{"formula": "Au", "case": "+1.5% uniaxial strain along [111], other dimensions held", "xc": "optB86b-vdW", "density of states within about 0.2 eV of the Fermi level [states/eV per atom]": 0.291, "mean Fermi velocity [10⁵ m/s]": 13.30, "Drude plasma energy (mean over directions) [eV]": 8.817, "Drude plasma energy (in the basal plane) [eV]": 8.839, "Drude plasma energy (along c) [eV]": 8.773, "resistivity times mean free path, ρλ (mean over directions) [10⁻¹⁶ Ω m²]": 8.553, "experimental value": "unstrained Au (Fm-3m): plasma energy = 9.02 eV (Drude fit to measurements, epsilon infinity taken as 1), plasma energy = 9.03 eV, plasma energy = 9 eV (approximate, Drude plasma energy)"}
{"formula": "Zr2RuSi2", "sg": "Immm", "case": "+1% uniaxial strain along [001]", "xc": "r2SCAN meta-GGA", "density of states within about 0.2 eV of the Fermi level [states/eV per atom]": 0.518, "energy relative to the unstrained cell [meV/atom]": 1.493, "uniaxial stress, positive in tension [GPa]": 2.814}
{"formula": "NbBSe", "sg": "R-3m", "case": "+1.5% uniaxial strain along [1-100], other dimensions held", "xc": "HSE06+D3(BJ)", "density of states within about 0.2 eV of the Fermi level [states/eV per atom]": 0.164, "energy relative to the unstrained cell [meV/atom]": 2.919, "uniaxial stress, positive in tension [GPa]": 4.591}
{"formula": "Hf2ZrRh", "sg": "P4/mmm", "case": "+1.6% uniaxial strain along [110]", "xc": "rVV10", "density of states within about 0.2 eV of the Fermi level [states/eV per atom]": 0.994, "mean Fermi velocity [10⁵ m/s]": 3.290, "energy relative to the unstrained cell [meV/atom]": 1.965, "uniaxial stress, positive in tension [GPa]": 1.958}
{"formula": "W3Ag", "sg": "Immm", "xc": "MS-PBEl", "density of states within about 0.2 eV of the Fermi level [states/eV per atom]": 0.628, "mean Fermi velocity [10⁵ m/s]": 4.163}
{"formula": "Pb3ZnSTe3", "sg": "R3m", "case": "on the lattice of Hg3ZnSTe3", "xc": "r2SCAN meta-GGA", "density of states within about 0.2 eV of the Fermi level [states/eV per atom]": 0.139}
{"formula": "CaNi2Ge2", "sg": "I4/mmm", "xc": "WC", "density of states within about 0.2 eV of the Fermi level [states/eV per atom]": 0.615}
{"formula": "CaZrCu2", "sg": "P4/mmm", "xc": "HSEsol", "density of states within about 0.2 eV of the Fermi level [states/eV per atom]": 0.822}
{"formula": "MgCuAl", "sg": "Imma", "case": "at 20 GPa", "xc": "HSE06 hybrid DFT", "density of states within about 0.2 eV of the Fermi level [states/eV per atom]": 0.175}
{"formula": "V2CoSi2", "sg": "Immm", "xc": "r2SCAN+rVV10", "density of states within about 0.2 eV of the Fermi level [states/eV per atom]": 0.737}
{"formula": "TaPtGa", "sg": "P63/mmc", "xc": "optB88-vdW", "density of states within about 0.2 eV of the Fermi level [states/eV per atom]": 0.666}
{"formula": "Ba3SrN4Br2", "sg": "P1", "xc": "rev-vdW-DF2", "density of states within about 0.2 eV of the Fermi level [states/eV per atom]": 0.492}
{"formula": "MoV", "sg": "Pm-3m", "xc": "DFT (PBEsol)", "density of states within about 0.2 eV of the Fermi level [states/eV per atom]": 0.657, "mean Fermi velocity [10⁵ m/s]": 6.909, "shear modulus (Hill average) [GPa]": 76.57, "Young's modulus (Hill average) [GPa]": 207.9, "elastic constant C11 [GPa]": 412.1, "elastic constant C12 [GPa]": 160.0}
{"formula": "Er3Sb2Te", "sg": "P-3m1", "case": "on the lattice of Y3Sb2Te", "xc": "HSE06 hybrid DFT", "remark": "doubtful: the cell isn't fully relaxed", "density of states within about 0.2 eV of the Fermi level [states/eV per atom]": 0.738, "spin polarisation near the Fermi level [%]": -82.56, "largest spin moment on one atom [μB]": 3.013}
{"formula": "VPtS3Te", "sg": "P3m1", "case": "on the lattice of SnPtS3Te", "xc": "PBEsol+SOC", "density of states within about 0.2 eV of the Fermi level [states/eV per atom]": 0.453, "largest spin moment on one atom [μB]": 1.389, "largest orbital moment on one atom, in size [μB]": 0.022}
{"formula": "TiGaSi", "sg": "Cmcm", "case": "at 12 GPa", "xc": "HISS", "density of states within about 0.2 eV of the Fermi level [states/eV per atom]": 0.279}